Simulation summary

Task: estimate the RPBE result for grain boundary diffusion of As along the Σ5 (210)[001] symmetric tilt grain boundary in fcc Cu (remark: the same calculation in r2SCAN missed its lab check; may depend on the cell's width).
Answer: activation energy including any defect formation (along [1-20]) 0.98 eV, activation energy in the easiest direction minus the bulk's -0.61 eV and activation energy in the easiest direction minus the bulk's, plus the segregation energy -1.18 eV